{"formula": "V15Pt", "sg": "Pm-3m", "case": "neutral Pt-on-V antisite (site 1 of 4), 32-atom cell", "xc": "PBEsol", "density of states N(E) averaged over approximately EF ± 0.4 eV [states/eV per atom]": 1.198}
{"formula": "AgAl5", "sg": "No. 156", "case": "neutral interstitial boron atom, 48-atom cell", "xc": "HSE06", "density of states N(E) averaged over approximately EF ± 0.4 eV [states/eV per atom]": 0.315}
{"formula": "C15 ThOs2", "case": "neutral thorium vacancy, 24-atom cell", "xc": "r2SCAN", "density of states N(E) averaged over approximately EF ± 0.4 eV [states/eV per atom]": 0.945}
{"formula": "NbVC", "sg": "No. 156", "case": "neutral niobium antisite on the vanadium site (site 2 of 3), 36-atom cell", "xc": "r2SCAN-L", "density of states N(E) averaged over approximately EF ± 0.4 eV [states/eV per atom]": 0.568}
{"formula": "In3GeO6", "sg": "No. 36", "case": "neutral germanium antisite on the indium site (5-fold site), 40-atom cell", "xc": "HSE06", "density of states N(E) averaged over approximately EF ± 0.4 eV [states/eV per atom]": 0.072}
{"formula": "Ni6AuZn5", "sg": "No. 10", "xc": "rMS-RPBEl", "density of states N(E) averaged over approximately EF ± 0.4 eV [states/eV per atom]": 0.458}
{"formula": "ZrTiSe4", "sg": "No. 10", "case": "substitutional sodium impurity at the zirconium site, 1 in 4", "xc": "r2SCAN+rVV10", "density of states N(E) averaged over approximately EF ± 0.4 eV [states/eV per atom]": 0.248}
{"formula": "La4RhPd", "sg": "No. 124", "xc": "r2SCAN", "density of states N(E) averaged over approximately EF ± 0.4 eV [states/eV per atom]": 1.083}
{"formula": "Ti2Ni", "sg": "No. 227", "case": "substitutional lutetium impurity at the titanium site (14-fold site), 1 in 16", "xc": "LDA", "density of states N(E) averaged over approximately EF ± 0.4 eV [states/eV per atom]": 1.507}
{"formula": "Nb14WRh", "sg": "No. 65", "case": "neutral tungsten antisite on the niobium site (site 4 of 6), 32-atom cell", "xc": "HSE06", "density of states N(E) averaged over approximately EF ± 0.4 eV [states/eV per atom]": 0.865}
{"formula": "NbW3S6Te2", "sg": "No. 156", "xc": "LDA", "density of states N(E) averaged over approximately EF ± 0.4 eV [states/eV per atom]": 0.244}
{"formula": "Hf2MoPt", "sg": "No. 225", "xc": "r2SCAN", "density of states N(E) averaged over approximately EF ± 0.4 eV [states/eV per atom]": 0.364}
{"formula": "YHf2Zr3N6", "sg": "No. 12", "xc": "PBEsol", "density of states N(E) averaged over approximately EF ± 0.4 eV [states/eV per atom]": 0.294, "Voigt–Reuss–Hill shear modulus [GPa]": 159.1, "Hill Young's modulus EH [GPa]": 395.1, "Poisson's ratio (Voigt–Reuss–Hill average)": 0.242, "polycrystalline P-wave velocity [km s⁻¹]": 7.098, "transverse acoustic velocity vT in polycrystalline form [km s⁻¹]": 4.143}
{"formula": "TiMo3Te8", "sg": "No. 25", "case": "substitutional bismuth impurity at the tellurium site (site 3 of 4), 1 in 16", "xc": "HSE12", "density of states N(E) averaged over approximately EF ± 0.4 eV [states/eV per atom]": 0.183}
{"formula": "Zr3Au3Cu2", "sg": "No. 189", "case": "substitutional niobium impurity at the zirconium site, 1 in 9", "xc": "PBEsol", "density of states N(E) averaged over approximately EF ± 0.4 eV [states/eV per atom]": 0.852}
{"formula": "HfAuIn", "sg": "No. 187", "case": "substitutional copper impurity at the gold site, 1 in 12", "xc": "HSE06", "remark": "doubtful", "density of states N(E) averaged over approximately EF ± 0.4 eV [states/eV per atom]": 0.375}